First-principles data

- gaseous Mn(EtCp)2, name: bis(ethylcyclopentadienyl)manganese: ωB97M-V//ωB97X-D3(BJ) (remark: not checked against measurements; the double hybrid and the other functionals disagree; a ground state's spin is unsure) EA_ad 0.36 eV
- gaseous CH2=CMeCOOMe, name: methyl methacrylate: CCSD(T)//ωB97X-D3(BJ) (remark: the ion is at best metastable) EA_ad -0.22 eV
- gaseous TiF2(NMe2), name: (dimethylamido)difluorotitanium: PBE0-D3(BJ)//ωB97X-D3(BJ) (remark: not checked against measurements; a ground state's spin is unsure) EA_ad 0.51 eV, VDE of the anion 1.24 eV
- gaseous Ru(MeCp), name: (methylcyclopentadienyl)ruthenium: PBE0-D3(BJ)//ωB97X-D3(BJ) (remark: not checked against measurements; a ground state's spin is unsure) EA_ad 0.50 eV, VDE of the anion 0.48 eV
- gaseous SiF2BrI, name: bromodifluoroiodosilane: CCSD(T)//ωB97X-D3(BJ) (remark: not checked against measurements) EA_ad 1.07 eV, VDE of the anion 2.67 eV
- gaseous SiHFClI, name: chlorofluoroiodosilane: CCSD(T)//ωB97X-D3(BJ) (remark: not checked against measurements) EA_ad 0.72 eV, VDE of the anion 2.50 eV
- gaseous InMe3(OMe2), name: (dimethyl ether)trimethylindium: B2GP-PLYP-D3(BJ)//ωB97X-D3(BJ) (remark: not checked against measurements; the ion is at best metastable; a dipole-bound anion wouldn't show in this basis) AEA (anion consists of loosely bound fragments) -0.18 eV
- gaseous Ti(SH)4, name: tetrakis(sulfanyl)titanium: ωB97M-V//ωB97X-D3(BJ) (remark: not checked against measurements; unsure, as CCSD(T) disagrees) EA_ad 2.70 eV, VDE of the anion 3.09 eV
- gaseous SiFBr3, name: tribromofluorosilane: r²SCAN-D4//ωB97X-D3(BJ) (remark: not checked against measurements) EA_ad 1.25 eV, VDE of the anion 2.90 eV
- gaseous SiHFI2, name: fluorodiiodosilane: CCSD(T)//ωB97X-D3(BJ) (remark: not checked against measurements) EA_ad 1.11 eV, VDE of the anion 2.47 eV
- gaseous CoF2(NH2), name: amidodifluorocobalt: r²SCAN-D4//ωB97X-D3(BJ) (remark: not checked against measurements; a structure keeps a stray imaginary mode) EA_ad 2.25 eV
- gaseous TeO2Cl2, name: dichlorodioxotellurium: r²SCAN-D4//ωB97X-D3(BJ) (remark: this method's mean absolute error is over its lab check's limit) EA_ad 3.58 eV
- gaseous NbBr, name: niobium monobromide: B2GP-PLYP-D3(BJ)//ωB97X-D3(BJ) (remark: not checked against measurements; a ground state's spin is unsure) EA_ad 1.06 eV, VDE of the anion 1.19 eV
- gaseous tBuI, name: tert-butyl iodide: r²SCAN-D4//ωB97X-D3(BJ) (remark: not checked against measurements) AEA (anion consists of loosely bound fragments) 1.13 eV, anion VDE (anion is a weakly bound complex of fragments) 2.74 eV
- gaseous SnH2(NEt2), name: (diethylamido)dihydridotin: ωB97M-V//ωB97X-D3(BJ) (remark: not checked against measurements) EA_ad 1.89 eV
- gaseous Htriaz, name: 1,3-diisopropyltriazene: ωB97M-V//ωB97X-D3(BJ) (remark: more diffuse functions might bind the anion more; the ion is at best metastable) EA_ad -0.63 eV
- gaseous ZrH2Cl, name: chlorodihydridozirconium: r²SCAN-D4//ωB97X-D3(BJ) (remark: not checked against measurements; a structure keeps a stray imaginary mode; a ground state's spin is unsure) EA_ad 1.14 eV
- gaseous GaMe2(nPr), name: dimethyl(propyl)gallium: B2GP-PLYP-D3(BJ)//ωB97X-D3(BJ) (remark: not checked against measurements; the ion is at best metastable) EA_ad -0.13 eV, VDE of the anion 0.64 eV
- gaseous IrO2H2, name: dihydridodioxoiridium: B2GP-PLYP-D3(BJ)//ωB97X-D3(BJ) (remark: not checked against measurements; a ground state's spin is unsure) EA_ad 1.55 eV
- gaseous YH(NHMe), name: hydrido(methylamido)yttrium: ωB97M-V//ωB97X-D3(BJ) (remark: not checked against measurements) EA_ad 0.77 eV
- gaseous Mo(NtBu)Me2, name: (tert-butylimido)dimethylmolybdenum: ωB97M-V//ωB97X-D3(BJ) (remark: not checked against measurements; a ground state's spin is unsure) EA_ad 0.81 eV, VDE of the anion 0.78 eV
- gaseous ZnH(tBu), name: (tert-butyl)hydridozinc: PBE0-D3(BJ)//ωB97X-D3(BJ) (remark: not checked against measurements; the ion is at best metastable) EA_ad -0.24 eV, VDE of the anion 0.38 eV
- gaseous CF3CCHF: ωB97M-V//ωB97X-D3(BJ) (remark: not checked against measurements) EA_ad 2.73 eV
- gaseous Ir(C2H4), name: (ethylene)iridium: CCSD(T)//ωB97X-D3(BJ) (remark: not checked against measurements; a ground state's spin is unsure) EA_ad 0.88 eV, VDE of the anion 0.87 eV